First-principles data

VS2 (P4_2/mnm), [001], [110] shear strain component = +3.38% / OFR2 / density of states within about 0.2 eV of the Fermi energy 0.845 states/eV per atom / E(ε) − E(0) 4.321 meV per atom / shear stress 2.444 GPa
ordered TiGe0.4Si0.6 (P2/m) / r²SCAN+rVV10 / density of states within about 0.2 eV of the Fermi energy 0.480 states/eV per atom